r2SCAN+rVV10 predicts that a neutral O vacancy (site 1 of 4) in sigma-Ni2P2O7 in P21/c (44-atom cell) (remark: not the ground state) has a net spin magnetisation per cell of 16 μB and a max. atomic spin moment m$_{s}$ of 1.734 μB.
HSE06+D3 gives InSbSTe2 in Pm a calculated VBM–CBM gap of 0.60 eV.
PET-OMAD-S (machine-learned potential) gives substitutional K on the Sr site ($\mathrm{K_{Sr}}$) (site 1 of 2) in Sr$_{2}$Ag$_{2}$SeTeF$_{2}$ in P4mm, No. 99 (1/8 substitution) a ΔE$_{sub}$ of 2.14 eV.
GGA-PBEsol predicts that neutral Ti on the Al site ($\mathrm{Ti_{Al}}$) (next to 5 Al, 8 Co and 1 Ti) in TiCo$_{5}$Al$_{4}$ in P4/mmm, No. 123 (40-atom supercell, referenced to the pure elements) has an energy of formation of 0.27 eV.
r²SCAN predicts that Fe$_{3}$Co$_{2}$Ni$_{7}$(0 0 1) in C2, No. 5 (18.1 Å slab) has a work function Φ of 5.07 eV.
r2SCAN+rVV10 predicts that a 2D sheet of TaMo$_{2}$S$_{3}$Se$_{3}$ in Cm, No. 8 (2L) (remark: doubtful) has a work function Φ of 5.74 eV.
HSE gives AcGaF$_{6}$(11$\bar{2}$0) in R$\bar{3}$m, No. 166 (7.1 Å slab) an E$_{vac}$ − E$_{VBM}$ of 10.76 eV.
HSE03 predicts that Sr$_{3}$Mg$_{2}$Au$_{3}$Sn in Amm2, No. 38 (remark: doubtful) has a DOS within ~0.2 eV of E$_{F}$ of 0.519 states/eV per atom.
LDA gives a 2D sheet of cadmium bromide in R$\bar{3}$m, No. 166 (3L) (remark: doubtful) a reciprocal of the direction-averaged inverse hole effective mass of 0.813 m_0.
PBEsol+D3 gives Ba$_{2}$SeTe(11$\bar{2}$0) in R$\bar{3}$m, No. 166 (9.5 Å slab) a CBM depth below vacuum of 1.56 eV.
HSE predicts that the (001) surface of NbV2Ga2 in C2/m (4.8 Å film) has a DOS within ~0.2 eV of E$_{F}$ of 0.396 states/eV per atom, a spin polarisation in the vicinity of the Fermi level of 1.41 % and a max. atomic spin moment m$_{s}$ of 2.412 μB.
optB88-vdW predicts that substitutional Zr on the vanadium site ($\mathrm{Zr_{V}}$) (site 2 of 2) in V$_{4}$InC$_{2}$Sb in P$\bar{6}$m2, No. 187 (1/16 substitution) (remark: doubtful: it includes the strain energy of another functional's geometry) has a ΔE$_{sub}$ of -0.58 eV.
GGA-PBEsol predicts that LiAgAlGaS$_{4}$ in I$\bar{4}$, No. 82 has a static dielectric constant ε$_{0}$ of 8.1.
r²SCAN gives a (0 1 0) slab of imiterite (Ag$_{2}$HgS$_{2}$) in P2$_{1}$/c, No. 14 (7.9 Å slab) a surface formation energy of 0.50 J/m^2.
HSE predicts that substitutional Tl on the In site ($\mathrm{Tl_{In}}$) in AgInSSe in I2$_{1}$2$_{1}$2$_{1}$, No. 24 (1/8 substitution) has a cell parameter a of 5.978 angstrom, a unit cell dimension b of 6.101 angstrom, a c-axis lattice parameter of 11.66 angstrom, an average bond length at the dopant site (4 nearest neighbors) of 2.605 angstrom and a lattice volume change on a per-atom basis of 0.465 %.
MACE-MPA-0 (machine-learned potential) predicts that Cu$_{2}$HgIn$_{2}$S$_{5}$ in Cm, No. 8 has a min. optical phonon freq. at Γ (imag. as negative) of 31.09 cm⁻¹.
rVV10 predicts that Bi$_{3}$Te$_{2}$Se$_{2}$ in C2/m, No. 12 (remark: doubtful: it includes the strain energy of another functional's geometry) has an E$_{f}$ of -0.23 eV per atom.
r²SCAN predicts that substitutional Te on the P site ($\mathrm{Te_{P}}$) (site 5 of 5) in InGa$_{2}$B$_{2}$P$_{5}$ in R3m, No. 160 (1/15 substitution) has a cell parameter a of 3.668 angstrom, a c-axis lattice parameter of 46.69 angstrom, an average distance from the impurity site to its closest neighbour of 2.275 angstrom and a lattice volume change on a per-atom basis of 2.257 %.
GGA-PBEsol gives neutral Al on the Nb site ($\mathrm{Al_{Nb}}$) in Nb$_{2}$Cr$_{3}$Al in R$\bar{3}$m, No. 166 (supercell size: 24 atoms) a DOS within ~0.4 eV of E$_{F}$ of 0.760 states/eV per atom.
GGA-PBEsol gives substitutional Zn on the Al site ($\mathrm{Zn_{Al}}$) (next to 1 As and 3 P) in Al$_{6}$P$_{5}$As in C222, No. 21 (1/24 substitution) a ΔE$_{sub}$ of 1.50 eV.
rev-vdW-DF2 predicts that neutral interstitial Ga ($\mathrm{Ga_{i}}$) in In$_{4}$Ga$_{2}$N$_{5}$As in P1, No. 1 (supercell size: 24 atoms) (remark: doubtful: a label or description may not fit the structure that was computed) has a DOS within ~0.4 eV of E$_{F}$ of 0.163 states/eV per atom.
MACE-MPA-0 (machine-learned potential) predicts that CaAu$_{2}$AgAl$_{2}$ in P$\bar{3}$m1, No. 164 has a min. optical phonon freq. at Γ (imag. as negative) of 61.68 cm⁻¹.
HSE12 gives substitutional Cd on the Ti site ($\mathrm{Cd_{Ti}}$) in Cr3Si-type Ti$_{3}$Pt (dopant: Cd, 4.17%) a DOS within ~0.4 eV of E$_{F}$ of 0.631 states/eV per atom.
revTPSS predicts that silicon(0 1 0) in P2$_{1}$/m, No. 11 (H-capped slab of thickness 11.5 Å) has a CBM depth below vacuum of 3.42 eV.
r2SCAN+D3(BJ)-ATM predicts that neutral S on the Au site ($\mathrm{S_{Au}}$) in K$_{2}$AuAsS$_{4}$ in P2$_{1}$/m, No. 11 (32-atom supercell, referenced to the pure elements) (remark: doubtful: it includes the strain energy of another functional's geometry) has an energy of formation of 0.99 eV.
HSE06+D3 gives ZrBrCl in P2$_{1}$/m, No. 11 a calculated VBM–CBM gap of 0.89 eV.
mBEEF predicts that the (0001) surface of Ir3Al4 in R-3m (13.5 Å film) has a work function Φ of 4.69 eV.
r2SCAN+SOC gives Sc$_{8}$Ta(0 0 1) in I4/mmm, No. 139 (4.5 Å slab) a surface formation energy of 1.19 J/m^2.
LDA (VWN) predicts that La2Sc in Immm has a calculated VBM–CBM gap of 0.00 eV.
HSE gives ilmenite-type zinc metastannate(10$\bar{1}$1) (13.1 Å slab) a mean nearest-neighbour distance of 1.995 angstrom, a slab thickness d between the centres of the outermost atoms of 12.98 angstrom and a shortest interatomic distance of 1.893 angstrom.
r²SCAN gives a sheet of ReOF2 a cell parameter a of 3.711 angstrom, a unit cell dimension b of 5.478 angstrom and a thickness d from the bottommost to the topmost atom of 4.565 angstrom.
r²SCAN gives Pd2Cu2Ag3 in Cm a mean separation ⟨d⟩ between silver and its 12 closest neighbors of 2.776 angstrom and a mean separation ⟨d⟩ between copper and its 12 closest neighbors of 2.763 angstrom.